Relaxed structures from a DFT study of self-trapped holes (a peroxide at charge +2) in amorphous In-Ga-Zn oxide (In:Ga:Zn = 1:1:2)

They can include metastable forms and reference structures, such as a clean host or a free molecule. Learned potentials proposed many of the starting structures, and made any amorphous part.

A periodic cell (Ga18In18O90Zn36, charge +2), relaxed in r2SCAN:
162
Lattice="12.9094 0 0 0 12.9094 0 0 0 12.9094" pbc="T T T"
O 6.451 1.346 0.149
Ga 7.543 2.805 0.072
O 5.949 6.101 0.119
O 7.368 8.986 0.054
O 12.06 7.215 0.198
O 4.424 3.484 0.306
Ga 9.118 8.486 0.346
O 2.407 7.557 0.373
O 2.717 10.577 0.36
Zn 3.785 12.126 0.499
O 1.46 4.709 0.565
Ga 3.548 8.977 0.564
O 5.702 11.717 0.734
O 0.762 0.254 0.83
Ga 12.01 8.892 1.044
O 3.46 1.099 1.137
O 11.193 3.599 1.114
In 10.838 5.665 1.14
Zn 7.466 5.757 1.196
O 9.075 6.855 1.298
Zn 6.281 9.953 1.346
Zn 12.245 11.939 1.25
O 10.254 9.37 1.499
O 7.396 3.845 1.564
In 1.064 6.583 1.566
O 8.977 12.75 1.559
Zn 5.22 1.798 1.654
In 2.988 4.073 1.756
O 4.783 8.817 1.898
Zn 7.03 12.524 2.001
Ga 1.842 0.964 2.085
O 0.326 8.441 2.29
O 12.483 5.544 2.659
O 1.574 2.73 2.758
In 12.393 3.197 2.771
O 3.047 6.043 2.76
O 7.381 10.678 2.841
Zn 9.762 1.039 2.863
O 6.37 1.115 3.01
O 11.728 1.109 3.018
O 11.859 11.072 2.996
O 6.756 6.189 3.087
In 9.491 10.524 3.074
In 4.883 7.198 3.178
O 4.489 3.654 3.276
Zn 6.506 4.252 3.322
Zn 8.609 6.973 3.53
O 2.131 0.188 3.7
Zn 12.874 9.539 3.784
O 9.005 2.337 4.004
O 9.912 5.659 3.978
O 9.188 8.711 4.191
Ga 11.729 12.552 4.156
O 9.831 12.235 4.28
Ga 7.329 1.797 4.422
Zn 6.363 10.086 4.417
Zn 2.556 5.38 4.515
Zn 2.93 11.539 4.485
O 3.801 3.782 4.604
O 11.764 3.704 4.732
In 11.931 6.049 4.682
O 1.545 10.201 4.661
O 4.833 11.287 4.728
Zn 2.595 1.699 4.791
O 5.601 8.339 4.756
Zn 9.748 3.888 4.854
O 6.575 3.38 5.071
O 12.822 8.047 5.179
O 4.431 1.325 5.395
Zn 1.921 8.465 5.42
O 0.945 5.201 5.559
O 3.163 6.958 5.555
Ga 5.441 12.748 5.609
O 7.187 0.439 5.657
O 12.465 12.475 5.794
Zn 8.753 12.215 5.891
Ga 5.029 2.966 5.984
Ga 8.868 8.923 5.991
O 7.733 10.428 5.968
Zn 0.787 11.04 6.305
In 0.07 3.431 6.425
O 1.82 2.284 6.469
In 4.766 7.972 6.598
O 2.553 11.957 6.57
O 11.154 6.343 6.706
O 9.26 4.223 6.77
O 8.233 7.407 6.814
O 10.384 9.412 6.945
Zn 1.969 6.084 6.988
O 2.948 9.235 6.986
Zn 11.488 0.438 7.236
Ga 9.41 6.016 7.188
In 12.042 8.195 7.192
Zn 1.744 0.571 7.418
O 5.308 12.177 7.422
O 11.405 2.382 7.471
Ga 3.822 10.897 7.467
O 9.734 12.584 7.527
Zn 6.813 10.788 7.686
O 4.829 2.808 7.8
O 5.669 6.558 7.874
O 5.328 9.599 7.861
O 0.833 7.245 8.021
O 0.213 10.12 7.96
O 3.147 5.06 8.071
Ga 9.898 3.207 8.171
Zn 10.154 10.702 8.286
O 0.123 0.531 8.524
Zn 5.066 0.945 8.459
O 0.672 3.852 8.486
In 2.788 3.097 8.683
Zn 7.344 7.187 8.673
In 1.812 8.977 8.823
O 3.101 0.858 8.895
O 8.706 2.096 8.997
Ga 4.353 6.038 8.999
O 8.873 5.986 9.01
O 8.247 10.839 8.954
Zn 0.204 5.647 9.132
In 8.554 0.028 9.321
Zn 12.538 2.367 9.299
O 3.223 10.803 9.326
Zn 12.812 11.664 9.309
O 3.514 7.725 9.381
O 10.744 3.9 9.714
O 6.497 0.831 9.796
O 11.6 6.793 9.753
O 11.004 11.387 9.836
Zn 7.204 2.646 10.005
In 4.886 9.361 9.959
Ga 10.225 5.673 10.211
O 6.798 8.22 10.213
Ga 2.83 12.462 10.191
O 6.034 10.869 10.74
O 2.622 2.947 10.793
O 4.339 5.536 10.777
O 1.207 8.739 10.846
O 1.102 5.833 10.886
In 7.915 9.99 10.892
O 1.129 12.081 10.88
O 12.643 2.407 11.283
In 2.77 7.049 11.308
Zn 12.669 7.387 11.25
O 8.401 12.286 11.428
O 3.964 0.107 11.544
O 6.82 3.737 11.472
Zn 10.988 10.763 11.624
Zn 1.316 4.043 11.657
O 9.721 9.232 11.652
In 6.149 12.684 11.685
Zn 0.083 0.601 11.95
In 10.835 3.242 11.934
O 4.393 8.523 11.854
O 10.129 5.223 12.007
Zn 6.183 7.666 12.019
Zn 1.291 10.361 11.984
Zn 3.551 1.966 12.128
Ga 5.319 4.675 12.075
O 9.149 2.066 12.349
O 11.185 12.65 12.543
Ga 9.425 0.239 12.727
O 12.459 10.304 12.882

A periodic cell (Ga18In18O90Zn36, charge +2), relaxed in HSE06:
162
Lattice="12.9094 0 0 0 12.9094 0 0 0 12.9094" pbc="T T T"
O 6.423 1.368 0.106
Ga 7.531 2.811 0.058
O 5.98 6.102 0.101
O 7.37 8.974 0.061
O 12.062 7.223 0.193
O 4.409 3.51 0.305
O 2.413 7.558 0.371
Ga 9.113 8.482 0.356
O 2.725 10.576 0.359
Zn 3.799 12.123 0.487
O 1.482 4.739 0.578
Ga 3.548 8.977 0.562
O 5.719 11.73 0.731
O 0.751 0.258 0.837
Ga 12.006 8.892 1.043
O 3.46 1.095 1.13
O 11.219 3.615 1.112
In 10.866 5.67 1.114
Zn 7.478 5.752 1.198
Zn 12.242 11.933 1.248
O 9.1 6.841 1.29
Zn 6.285 9.958 1.338
O 10.251 9.361 1.508
O 8.962 12.785 1.543
Zn 5.226 1.763 1.643
O 7.385 3.839 1.554
In 1.073 6.594 1.572
In 2.994 4.087 1.763
O 4.787 8.814 1.887
Zn 7.044 12.507 2.019
Ga 1.842 0.973 2.074
O 0.334 8.444 2.273
O 1.562 2.739 2.715
O 12.479 5.567 2.656
In 12.394 3.197 2.77
O 3.066 6.056 2.772
O 7.393 10.659 2.843
Zn 9.761 1.046 2.859
O 6.38 1.113 3.006
O 11.72 1.113 3.031
O 11.858 11.067 2.996
O 6.753 6.195 3.083
In 9.491 10.492 3.093
In 4.896 7.207 3.162
O 4.47 3.676 3.296
Zn 6.492 4.256 3.316
Zn 8.623 6.954 3.546
O 2.147 0.188 3.678
Zn 12.898 9.537 3.769
O 9.001 2.329 4.018
O 9.92 5.659 4.029
Ga 11.714 12.544 4.147
O 9.185 8.703 4.206
O 9.823 12.209 4.268
Ga 7.325 1.796 4.423
Zn 6.359 10.077 4.423
Zn 2.571 5.393 4.531
Zn 2.933 11.531 4.473
O 3.819 3.798 4.6
O 11.783 3.699 4.725
In 11.936 6.038 4.687
O 1.551 10.197 4.664
O 4.841 11.298 4.71
Zn 2.596 1.654 4.814
O 5.566 8.335 4.757
Zn 9.759 3.875 4.869
O 6.569 3.374 5.064
O 12.821 8.039 5.171
O 4.441 1.327 5.393
Zn 1.915 8.466 5.437
O 7.184 0.434 5.649
O 0.943 5.192 5.564
O 3.149 6.956 5.595
Ga 5.441 12.746 5.607
O 12.441 12.463 5.784
Zn 8.752 12.212 5.885
Ga 5.025 2.97 5.976
Ga 8.876 8.914 6.004
O 7.738 10.414 5.974
Zn 0.79 11.053 6.299
In 0.074 3.425 6.423
O 1.799 2.269 6.457
In 4.753 7.976 6.603
O 2.553 11.965 6.572
O 11.161 6.352 6.707
O 9.27 4.223 6.785
O 8.242 7.397 6.818
Zn 1.96 6.071 7.001
O 2.949 9.241 6.996
O 10.383 9.395 6.966
Zn 11.48 0.44 7.23
Ga 9.424 6.015 7.193
In 12.05 8.199 7.168
Zn 1.738 0.576 7.436
O 5.299 12.175 7.413
O 11.406 2.387 7.463
Ga 3.813 10.901 7.475
O 9.721 12.583 7.535
Zn 6.805 10.776 7.678
O 4.808 2.811 7.787
O 5.65 6.571 7.88
O 5.315 9.6 7.865
O 0.229 10.107 7.946
O 0.823 7.252 8.02
O 3.139 5.063 8.104
Ga 9.898 3.197 8.175
Zn 10.134 10.702 8.295
Zn 5.051 0.945 8.447
O 0.108 0.52 8.521
O 0.678 3.844 8.48
In 2.79 3.107 8.7
Zn 7.342 7.171 8.672
In 1.809 8.971 8.819
O 3.09 0.869 8.906
O 8.697 2.091 8.99
O 8.882 5.986 9.012
Ga 4.343 6.053 9.011
O 8.228 10.852 8.963
Zn 0.208 5.646 9.138
In 8.526 0.034 9.31
Zn 12.534 2.365 9.299
O 3.23 10.812 9.33
Zn 12.819 11.65 9.307
O 3.513 7.741 9.387
O 10.733 3.885 9.716
O 6.487 0.829 9.784
O 11.602 6.767 9.773
O 11.027 11.341 9.833
Zn 7.187 2.648 9.987
In 4.887 9.371 9.958
Ga 10.226 5.654 10.211
O 6.796 8.23 10.203
Ga 2.832 12.464 10.195
O 2.632 2.951 10.796
O 4.34 5.562 10.787
O 1.215 8.746 10.838
O 6.039 10.859 10.765
O 1.128 5.849 10.88
In 7.909 9.983 10.887
O 1.137 12.082 10.878
Zn 12.681 7.387 11.245
O 12.613 2.386 11.278
In 2.775 7.074 11.308
O 8.398 12.312 11.409
O 3.975 0.107 11.536
O 6.805 3.738 11.46
Zn 10.977 10.763 11.629
Zn 1.37 4.081 11.67
O 9.697 9.243 11.666
In 6.155 12.684 11.677
O 4.39 8.535 11.849
In 10.838 3.235 11.943
Zn 0.068 0.594 11.956
O 10.144 5.207 12.005
Zn 6.177 7.676 12.013
Zn 1.289 10.365 11.989
Zn 3.578 1.971 12.127
Ga 5.318 4.687 12.076
O 9.149 2.082 12.359
O 11.166 12.641 12.547
Ga 9.415 0.253 12.717
O 12.455 10.299 12.883

A periodic cell (Ga18In18O90Zn36, charge +1, net moment 1 μB), relaxed in r2SCAN:
162
Lattice="12.9094 0 0 0 12.9094 0 0 0 12.9094" pbc="T T T"
Ga 7.51 2.789 0.068
O 4.272 3.554 0.057
O 5.984 6.088 0.075
O 7.378 8.981 0.052
O 6.382 1.365 0.233
O 12.07 7.217 0.189
Ga 9.127 8.476 0.349
O 2.41 7.584 0.38
O 2.731 10.587 0.378
Zn 3.782 12.148 0.513
O 1.496 4.755 0.569
Ga 3.563 8.99 0.583
O 5.702 11.7 0.744
O 0.764 0.229 0.858
O 3.461 1.093 1.139
O 11.195 3.594 1.089
In 10.853 5.659 1.108
Ga 12.023 8.875 1.053
Zn 7.486 5.741 1.176
O 9.091 6.853 1.301
Zn 6.286 9.935 1.346
Zn 12.243 11.921 1.271
O 7.511 3.845 1.545
O 10.265 9.37 1.494
In 1.099 6.582 1.601
O 8.966 12.743 1.567
In 3.043 4.065 1.73
Zn 5.192 1.758 1.841
O 4.794 8.803 1.91
Zn 7.035 12.492 2.015
Ga 1.848 0.986 2.097
O 0.332 8.432 2.309
O 12.467 5.554 2.647
O 1.546 2.763 2.691
In 12.382 3.198 2.756
O 4.7 3.446 2.808
O 3.072 6.018 2.786
O 7.39 10.638 2.842
Zn 9.722 1.043 2.877
O 11.696 1.109 3.014
O 11.846 11.066 3.012
O 6.382 0.971 3.146
O 6.76 6.176 3.066
In 9.497 10.51 3.08
In 4.888 7.176 3.188
Zn 6.453 4.219 3.252
Zn 8.593 6.958 3.531
O 2.174 0.299 3.752
Zn 12.879 9.552 3.789
O 8.988 2.33 4.041
O 9.906 5.672 4.018
O 9.205 8.697 4.191
Ga 11.706 12.562 4.156
O 9.814 12.229 4.285
Zn 6.357 10.088 4.42
Ga 7.313 1.806 4.497
Zn 2.935 11.625 4.513
Zn 2.62 5.309 4.559
O 1.567 10.233 4.629
O 11.755 3.694 4.723
In 11.931 6.057 4.678
Zn 2.675 1.86 4.796
O 5.62 8.33 4.751
O 4.841 11.287 4.777
O 3.602 3.709 4.909
Zn 9.739 3.893 4.853
O 6.528 3.398 5.056
O 12.83 8.071 5.179
Zn 1.94 8.492 5.385
O 4.447 1.308 5.524
O 0.91 5.223 5.545
O 3.157 6.971 5.533
Ga 5.484 12.756 5.633
O 7.219 0.472 5.774
O 12.45 12.461 5.786
Zn 8.765 12.217 5.91
Ga 4.983 3.019 6.015
Ga 8.871 8.923 5.984
O 7.74 10.43 5.963
Zn 0.788 11.037 6.285
In 0.054 3.446 6.427
O 1.791 2.281 6.545
In 4.761 7.975 6.583
O 2.552 11.938 6.571
O 11.152 6.363 6.706
O 9.259 4.234 6.775
O 8.221 7.41 6.799
O 10.376 9.416 6.949
Zn 1.938 6.111 6.953
O 2.958 9.242 6.966
Zn 11.492 0.428 7.238
Ga 9.409 6.029 7.185
In 12.045 8.213 7.185
Zn 1.747 0.545 7.407
O 11.396 2.371 7.469
Ga 3.843 10.897 7.453
O 5.325 12.164 7.451
O 9.744 12.573 7.555
Zn 6.822 10.785 7.681
O 4.844 2.845 7.861
O 5.66 6.554 7.851
O 5.342 9.588 7.852
O 0.215 10.121 7.942
O 0.828 7.263 8.024
O 3.093 5.086 8.064
Ga 9.895 3.206 8.167
Zn 10.151 10.695 8.306
Zn 5.062 0.959 8.446
O 0.127 0.497 8.507
O 0.62 3.87 8.488
In 2.751 3.09 8.612
Zn 7.327 7.204 8.656
In 1.82 8.994 8.806
O 3.107 0.834 8.878
O 8.679 2.095 8.96
O 8.87 6.031 9.005
Ga 4.323 6.055 8.96
O 8.243 10.84 8.964
Zn 0.202 5.657 9.133
In 8.518 0.035 9.319
Zn 12.548 2.333 9.293
O 3.231 10.798 9.316
Zn 12.817 11.651 9.317
O 3.526 7.763 9.362
O 10.698 3.923 9.705
O 6.485 0.831 9.816
O 11.606 6.798 9.769
O 11.029 11.329 9.856
Zn 7.178 2.659 9.959
In 4.898 9.386 9.953
Ga 10.215 5.688 10.207
O 6.799 8.239 10.203
Ga 2.831 12.459 10.179
O 2.515 2.875 10.717
O 4.336 5.586 10.733
O 1.221 8.764 10.837
O 6.034 10.886 10.763
O 1.147 5.893 10.863
In 7.916 10.006 10.909
O 1.14 12.064 10.883
O 12.474 2.238 11.222
Zn 12.687 7.408 11.249
In 2.795 7.12 11.301
O 6.823 3.725 11.447
O 8.387 12.283 11.436
O 3.96 0.104 11.538
Zn 10.999 10.732 11.649
Zn 1.562 4.181 11.659
O 9.72 9.216 11.652
In 6.144 12.707 11.721
In 10.799 3.226 11.908
O 4.408 8.549 11.862
Zn 0.065 0.556 11.973
Ga 5.325 4.695 11.998
O 10.117 5.223 11.999
Zn 6.194 7.669 12.004
Zn 1.311 10.367 11.997
Zn 3.561 1.961 12.074
O 9.115 2.038 12.338
O 11.165 12.585 12.581
Ga 9.423 0.226 12.736
O 12.485 10.285 12.898

A periodic cell (Ga18In18O90Zn36), relaxed in r2SCAN:
162
Lattice="12.9094 0 0 0 12.9094 0 0 0 12.9094" pbc="T T T"
O 6.033 6.02 0.011
O 12.511 10.255 0.022
O 7.379 8.94 0.057
O 6.38 1.321 0.217
O 12.062 7.198 0.188
O 2.406 7.578 0.394
Ga 9.13 8.441 0.356
O 2.74 10.561 0.38
Zn 3.776 12.134 0.525
O 1.544 4.766 0.593
Ga 3.576 8.97 0.587
O 5.695 11.675 0.747
O 0.78 0.221 0.931
O 3.463 1.066 1.128
O 11.209 3.567 1.089
In 10.87 5.631 1.105
Zn 7.518 5.668 1.137
Ga 12.033 8.838 1.069
O 9.101 6.818 1.302
Zn 6.291 9.916 1.331
Zn 12.259 11.899 1.299
O 7.517 3.778 1.411
O 10.271 9.341 1.5
O 8.946 12.707 1.567
In 3.115 4.034 1.715
In 1.145 6.55 1.653
Zn 5.229 1.738 1.825
O 4.812 8.768 1.906
Zn 7.014 12.472 2.026
Ga 1.895 1.013 2.155
O 0.337 8.395 2.331
O 12.473 5.533 2.647
O 1.544 2.788 2.669
O 4.732 3.363 2.717
Zn 9.719 1.029 2.842
In 12.394 3.176 2.76
O 3.104 5.986 2.832
O 7.387 10.602 2.839
O 11.686 1.081 3.025
O 6.78 6.127 3.032
O 11.843 11.041 3.033
In 9.488 10.483 3.081
O 6.329 0.884 3.23
Zn 6.396 4.164 3.175
In 4.919 7.135 3.176
Zn 8.603 6.923 3.505
O 2.329 0.431 3.839
Zn 12.883 9.536 3.797
O 8.984 2.317 3.997
O 9.924 5.653 4.007
O 9.212 8.663 4.186
Ga 11.677 12.541 4.171
O 9.799 12.197 4.295
Zn 6.338 10.072 4.412
Ga 7.322 1.796 4.497
Zn 2.928 11.659 4.529
Zn 2.734 5.221 4.613
O 1.588 10.231 4.609
O 11.738 3.657 4.721
In 11.949 6.027 4.682
O 5.61 8.308 4.747
O 4.85 11.324 4.716
Zn 9.724 3.877 4.835
Zn 2.84 1.968 4.953
O 6.575 3.401 5.047
O 12.84 8.067 5.187
O 3.614 3.766 5.378
Zn 1.946 8.473 5.379
O 0.903 5.179 5.533
O 3.14 6.947 5.572
Ga 5.52 12.766 5.592
O 7.255 0.471 5.795
O 12.436 12.429 5.796
O 4.524 1.342 5.874
O 7.741 10.401 5.948
Zn 8.771 12.191 5.932
Ga 8.875 8.897 5.977
Ga 5.123 3.111 6.177
Zn 0.786 11.001 6.273
In 0.019 3.417 6.434
In 4.758 7.927 6.582
O 2.548 11.907 6.578
O 1.733 2.23 6.655
O 11.144 6.368 6.695
O 9.254 4.231 6.753
O 8.209 7.392 6.794
Zn 1.931 6.034 6.95
O 2.965 9.225 6.955
O 10.363 9.406 6.963
Ga 9.407 6.015 7.177
In 12.046 8.206 7.186
Zn 11.47 0.396 7.254
Zn 1.688 0.472 7.417
Ga 3.849 10.857 7.441
O 5.341 12.068 7.396
O 11.338 2.337 7.474
O 9.72 12.56 7.596
Zn 6.827 10.724 7.67
O 5.65 6.485 7.841
O 5.356 9.516 7.857
O 0.23 10.085 7.926
O 0.829 7.229 8.014
O 5.196 2.894 8.082
O 3.049 5.02 8.131
Ga 9.812 3.164 8.159
Zn 5.008 0.873 8.324
Zn 10.11 10.684 8.338
O 0.086 0.452 8.531
O 0.538 3.858 8.5
In 2.637 3.041 8.625
Zn 7.313 7.173 8.649
In 1.825 8.957 8.795
O 3.096 0.824 8.851
O 8.49 2.134 8.858
Ga 4.306 6.014 8.955
O 8.872 6.018 8.996
O 8.214 10.847 8.976
Zn 0.205 5.646 9.145
In 8.397 0.09 9.298
Zn 12.466 2.314 9.302
O 3.526 7.739 9.348
O 3.241 10.781 9.304
Zn 12.821 11.607 9.336
Zn 6.722 2.736 9.489
O 10.641 3.859 9.702
O 6.389 0.744 9.771
O 11.6 6.753 9.789
O 11.077 11.176 9.876
In 4.904 9.352 9.952
Ga 10.205 5.635 10.201
O 6.809 8.215 10.195
Ga 2.831 12.439 10.165
O 2.401 2.793 10.706
O 4.33 5.595 10.727
O 1.224 8.741 10.832
O 6.017 10.832 10.813
O 1.164 5.878 10.87
In 7.92 9.998 10.916
O 1.151 12.04 10.896
O 12.379 2.124 11.212
O 6.724 3.598 11.261
In 2.803 7.109 11.31
Zn 12.69 7.378 11.259
O 8.373 12.258 11.418
O 3.94 0.071 11.532
Zn 1.669 4.2 11.694
O 9.714 9.186 11.664
Zn 11.012 10.684 11.688
In 6.121 12.69 11.698
In 10.771 3.185 11.917
Ga 5.339 4.641 11.93
O 4.414 8.514 11.864
Zn 0.079 0.52 12.025
O 10.113 5.189 12
Zn 6.206 7.631 11.992
Zn 1.321 10.337 12
Zn 3.535 1.919 12.052
O 9.115 1.981 12.316
O 11.157 12.527 12.618
Ga 9.41 0.182 12.729
Ga 7.473 2.754 12.806
O 4.164 3.572 12.816

A periodic cell (Ga18In18O90Zn36, charge +1, net moment 1 μB), relaxed in HSE06:
162
Lattice="12.9094 0 0 0 12.9094 0 0 0 12.9094" pbc="T T T"
Ga 7.489 2.788 0.056
O 4.258 3.586 0.067
O 6.019 6.091 0.056
O 7.38 8.972 0.06
O 6.346 1.38 0.199
O 12.069 7.224 0.183
O 2.415 7.595 0.381
Ga 9.122 8.47 0.358
O 2.736 10.592 0.381
Zn 3.796 12.151 0.505
O 1.522 4.791 0.577
Ga 3.563 8.999 0.585
O 5.715 11.709 0.74
O 0.749 0.231 0.866
O 3.455 1.095 1.134
O 11.218 3.607 1.087
In 10.881 5.662 1.083
Ga 12.015 8.874 1.053
Zn 7.498 5.731 1.179
O 9.114 6.836 1.291
Zn 6.293 9.943 1.341
Zn 12.237 11.911 1.27
O 7.474 3.834 1.537
O 10.259 9.36 1.505
In 1.108 6.595 1.604
O 8.945 12.777 1.555
In 3.04 4.079 1.739
Zn 5.183 1.754 1.846
O 4.8 8.803 1.901
Zn 7.037 12.486 2.029
Ga 1.844 0.994 2.087
O 0.336 8.433 2.292
O 12.47 5.573 2.643
O 1.527 2.769 2.651
In 12.377 3.195 2.757
O 3.096 6.034 2.796
O 7.398 10.626 2.845
Zn 9.721 1.049 2.871
O 4.662 3.452 2.853
O 11.686 1.111 3.028
O 11.844 11.057 3.013
O 6.388 0.984 3.139
O 6.757 6.177 3.065
In 9.491 10.479 3.098
In 4.904 7.186 3.172
Zn 6.44 4.221 3.257
Zn 8.61 6.936 3.546
O 2.195 0.307 3.733
Zn 12.904 9.55 3.774
O 8.988 2.323 4.053
O 9.92 5.667 4.057
Ga 11.689 12.55 4.147
O 9.196 8.688 4.204
O 9.807 12.2 4.275
Zn 6.353 10.078 4.425
Ga 7.315 1.803 4.497
Zn 2.936 11.624 4.505
Zn 2.631 5.324 4.568
O 1.575 10.229 4.632
O 11.777 3.689 4.719
In 11.94 6.043 4.681
Zn 2.689 1.841 4.809
O 5.585 8.325 4.754
O 4.85 11.3 4.752
O 3.63 3.708 4.875
Zn 9.753 3.88 4.871
O 6.533 3.392 5.059
O 12.834 8.062 5.17
Zn 1.938 8.492 5.4
O 4.461 1.308 5.53
O 0.914 5.209 5.551
O 3.145 6.967 5.572
Ga 5.484 12.75 5.63
O 7.218 0.461 5.761
O 12.429 12.45 5.774
Zn 8.765 12.21 5.907
Ga 4.992 3.015 6.011
Ga 8.878 8.912 5.998
O 7.744 10.414 5.971
Zn 0.79 11.05 6.279
In 0.061 3.437 6.428
O 1.79 2.282 6.538
In 4.751 7.976 6.59
O 2.555 11.944 6.572
O 11.157 6.375 6.703
O 9.27 4.236 6.789
O 8.231 7.401 6.805
Zn 1.93 6.099 6.968
O 2.961 9.246 6.975
O 10.376 9.4 6.967
Zn 11.484 0.427 7.231
Ga 9.423 6.028 7.192
In 12.055 8.216 7.159
Zn 1.748 0.553 7.414
O 5.318 12.158 7.441
O 11.394 2.373 7.459
Ga 3.833 10.9 7.463
O 9.731 12.57 7.564
Zn 6.815 10.771 7.677
O 4.83 2.847 7.851
O 5.64 6.565 7.861
O 5.332 9.586 7.856
O 0.233 10.106 7.924
O 0.818 7.268 8.023
O 3.085 5.086 8.095
Ga 9.892 3.194 8.17
Zn 10.133 10.694 8.316
Zn 5.046 0.955 8.436
O 0.119 0.483 8.494
O 0.623 3.858 8.485
In 2.752 3.095 8.622
Zn 7.325 7.186 8.659
In 1.817 8.987 8.8
O 3.097 0.841 8.887
O 8.665 2.089 8.95
O 8.88 6.032 9.01
Ga 4.31 6.068 8.975
O 8.227 10.853 8.974
Zn 0.212 5.652 9.143
In 8.49 0.041 9.309
Zn 12.539 2.323 9.289
O 3.239 10.806 9.319
Zn 12.828 11.639 9.31
O 3.526 7.781 9.368
O 10.681 3.904 9.708
O 6.473 0.828 9.806
O 11.611 6.764 9.793
Zn 7.156 2.661 9.938
O 11.058 11.275 9.852
In 4.901 9.396 9.952
Ga 10.217 5.666 10.209
O 6.797 8.25 10.196
Ga 2.834 12.461 10.184
O 2.539 2.892 10.718
O 4.335 5.615 10.749
O 1.228 8.775 10.829
O 6.039 10.879 10.783
O 1.181 5.916 10.857
In 7.91 10.002 10.906
O 1.147 12.064 10.88
O 12.413 2.187 11.206
Zn 12.7 7.408 11.244
In 2.799 7.158 11.303
O 6.801 3.718 11.435
O 8.382 12.306 11.418
O 3.968 0.106 11.532
Zn 1.653 4.237 11.667
O 9.695 9.224 11.665
Zn 10.987 10.728 11.653
In 6.145 12.707 11.714
In 10.795 3.214 11.917
O 4.406 8.568 11.859
Zn 0.044 0.537 11.98
Ga 5.324 4.708 12.003
O 10.129 5.202 11.999
Zn 6.188 7.684 12
Zn 1.308 10.373 12.004
Zn 3.586 1.969 12.079
O 9.108 2.05 12.353
O 11.139 12.568 12.591
Ga 9.408 0.235 12.729
O 12.479 10.277 12.9
